First-principles data

At the DFT-HSE06 level, Si-site vanadium in β-Si$_{3}$N$_{4}$ (charge -2, spin 3/2, about Cs symmetry, nucleus: Si with 4 N at 1.66 to 1.75 Å, 3.18 Å from the atom with the most spin, mean of 2 alike) (remark: the isotropic part lacks core polarization) shows an eigenvalue of A(²⁹Si) closest to zero of -14.1 MHz, an intermediate-magnitude principal value of the ²⁹Si hyperfine tensor of -14.2 MHz and a ²⁹Si A-tensor eigenvalue of greatest magnitude of -16.2 MHz.
According to DFT-HSE06, Hf on Si's site next to Mg on Si's site in α-quartz SiO2 in P3221 (charge -1, spin 1/2, about C1 symmetry, nucleus: Si with 4 O at 1.61 to 1.62 Å, 3.14 Å from the atom with the most spin) (remark: HSE06, which gave the structure, may spread the hole too far; the isotropic part lacks core polarization) has an eigenvalue of A(²⁹Si) closest to zero of -0.54 MHz, an intermediate-magnitude principal value of the ²⁹Si hyperfine tensor of 0.73 MHz and a ²⁹Si A-tensor eigenvalue of greatest magnitude of 0.75 MHz.
At the DFT-HSE06 level, C on Si's site next to Mg on Si's site in 4H-SiC in P63mc (4H polytype, charge +1, spin 3/2, on the hexagonal site of Si and the quasi-cubic site of Si, about Cs symmetry, nucleus: Si with 4 C at 1.85 to 1.89 Å, 4.48 Å from the atom with the most spin, mean of 2 alike) (remark: the isotropic part lacks core polarization) shows an eigenvalue of A(²⁹Si) closest to zero of 8.80 MHz, an intermediate-magnitude principal value of the ²⁹Si hyperfine tensor of 10.5 MHz and a ²⁹Si A-tensor eigenvalue of greatest magnitude of 11.0 MHz.
According to DFT-HSE06, Co on Hf's site in HfSiO4 in I41/amd (charge -3, spin 1, about C2v symmetry, nucleus: Si with 4 O at 1.60 to 1.64 Å, 3.48 Å from the atom with the most spin, mean of 2 alike) (remark: the isotropic part lacks core polarization) has an eigenvalue of A(²⁹Si) closest to zero of -1.05 MHz, an intermediate-magnitude principal value of the ²⁹Si hyperfine tensor of -1.42 MHz and a ²⁹Si A-tensor eigenvalue of greatest magnitude of -2.41 MHz.
According to DFT-HSE06, a nearest-neighbor Si$_{Al}$–N$_{i}$ pair in wurtzite AlN in No. 186 (charge +1, spin 1/2, about Cs symmetry, nucleus: Si with 4 N at 1.70 to 1.76 Å, part of the defect, 1.7 Å from the atom with the most spin) (remark: the isotropic part lacks core polarization) has an eigenvalue of A(²⁹Si) closest to zero of 19.0 MHz, an intermediate-magnitude principal value of the ²⁹Si hyperfine tensor of 19.2 MHz and a ²⁹Si A-tensor eigenvalue of greatest magnitude of 21.6 MHz.
At the DFT-HSE06 level, a nearest-neighbor Sn$_{Si}$–Cu$_{i}$ pair in c-Si (charge 0, spin 1/2, about C2v symmetry, nucleus: Si with 4 Si at 2.36 to 2.39 Å and 1 Cu at 2.44 Å, 2.44 Å from the atom with the most spin, mean of 2 alike) (remark: probably depends on the cell's size; the isotropic part lacks core polarization) shows an eigenvalue of A(²⁹Si) closest to zero of -23.5 MHz, an intermediate-magnitude principal value of the ²⁹Si hyperfine tensor of -24.6 MHz and a ²⁹Si A-tensor eigenvalue of greatest magnitude of -24.6 MHz.